Computed values

Task: estimate the r2SCAN on r2SCAN+rVV10 geometries result for a C atom (in C7H5O2Ru; bonded to O and Ru; one of 2 alike) of the adsorbed product of the step O-H* + RuCpEt(CO)2 → O-Ru(C5H5)(CO)2* + C2H6 on α-cristobalite SiO₂ (101) with silanol number αOH = 4.9 nm⁻² (single silanols) (coverage 0.61 per nm²) (remark: the product may have lower forms).
Answer: net Bader charge of the carbon atom in the ground state 1.00 e, net Bader charge of the core-ionized carbon atom, core-hole charge included 0.43 e, core-hole-induced increase in the adsorbate's Bader electron count (overestimates CT) 0.16 and spread of the C 1s initial-state shifts across like atoms (highest minus lowest) 0.20 eV